DFT results

- copper dialuminide (space group I4/mcm), randomly distributed Zr_Al substitutional defects, Al-site fraction 9%, overall site fraction 6.2/100: DFT (PBEsol) (remark: many defects may have changed form on relaxing; not fully relaxed) root-mean-square displacement of the atoms from their lattice sites 0.22 Å, largest principal strain against the perfect crystal at equal volume (in any cell, uncertain by up to 2 points) 1.3 %